We ran r2SCAN+U on Mg9V7O16 (C2/m, no. 12) and found that its net magnetization is 0.00 μB/atom.